DFT results

- [In(C3H4N2)2(H2O)4]³⁺(aq) ⇌ [In(C3H4N2)2(OH)(H2O)3]²⁺(aq) + H⁺(aq), ligand, in any protonation state: pyrazole: r²SCAN-D4/SMD//B3LYP-D4 with 12 explicit outer waters (remark: the same calculation in ωB97M-V/SMD missed its lab check; the method's mean absolute error on like measurements is 2.6 log units) pKa (25 °C) -0.2
- formation of neutral [Ru(C3H2O4)(H2O)4] and H⁺ from the [Ru(C3H3O4)(H2O)4]⁺ cation in water, ligand, in any protonation state: malonate: LC-ωPBE-D3(BJ)/SMD//B3LYP-D4 with no outer waters and a literature proton hydration energy (remark: the same calculation in ωB97M-V/SMD missed its lab check; the method's mean absolute error on like measurements is 4.1 log units) pKa (25 °C) 2.3
- the aqueous equilibrium [Au(SO4)(H2O)]⁻ ⇌ [Au(SO4)(OH)]²⁻ + H⁺, ligand, in any protonation state: sulfate: ωB97M-V/SMD//B3LYP-D4 with no outer waters and a literature proton hydration energy (remark: this method missed its lab check; the method's mean absolute error on like measurements is 4.1 log units) pKa (25 °C) 4.1, standard Gibbs energy of reaction (ΔrG°) at 25 °C 23.5 kJ mol⁻¹
- the aqueous equilibrium [Ni(NH2OH)(H2O)5]²⁺ ⇌ [Ni(NH2OH)(OH)(H2O)4]⁺ + H⁺, ligand, in any protonation state: hydroxylamine: PBE0-D3(BJ)/SMD//B3LYP-D4 with 12 explicit outer waters (remark: the same calculation in ωB97M-V/SMD missed its lab check; the method's mean absolute error on like measurements is 2.2 log units) pKa (25 °C) 4.2
- formation of neutral [Au(C2H3N3)(OH)] and H⁺ from the [Au(C2H3N3)(H2O)]⁺ cation in water, ligand, in any protonation state: 1,2,4-triazole: ωB97M-V/SMD//B3LYP-D4 with 12 explicit outer waters (remark: this method missed its lab check; the method's mean absolute error on like measurements is 1.6 log units) pKa (25 °C) 5.0, standard Gibbs energy of reaction (ΔrG°) at 25 °C 28.8 kJ mol⁻¹
- H⁺ release from [Bi(C2H3O2)(H2O)6]²⁺ yielding [Bi(C2H3O2)(OH)(H2O)4]⁺ + H2O in water, ligand, in any protonation state: acetate: ωB97M-V/SMD//B3LYP-D4 with no outer waters and a literature proton hydration energy (remark: this method missed its lab check; the method's mean absolute error on like measurements is 4.1 log units) pKa (25 °C) -1.1, standard Gibbs energy of reaction (ΔrG°) at 25 °C -6.5 kJ mol⁻¹
- the aqueous equilibrium [Ce(C3H2O4)2(H2O)4]⁻ ⇌ [Ce(C3H2O4)2(OH)(H2O)2]²⁻ + H2O + H⁺, ligand, in any protonation state: malonate: r²SCAN-D4/SMD//B3LYP-D4 with 12 explicit outer waters (remark: the same calculation in ωB97M-V/SMD missed its lab check; the method's mean absolute error on like measurements is 2.6 log units; Ce's f orbital was held fixed, which can move it by several kJ/mol) pKa (25 °C) 10.5
- dissociation of aqueous [Cr(HSO4)(H2O)5]²⁺ into [Cr(SO4)(H2O)5]⁺ and H⁺, ligand, in any protonation state: sulfate: PBE0-D3(BJ)/SMD//B3LYP-D4 with 12 explicit outer waters (remark: the same calculation in ωB97M-V/SMD missed its lab check; the method's mean absolute error on like measurements is 2.2 log units; a structure keeps a stray imaginary mode) pKa (25 °C) -4.6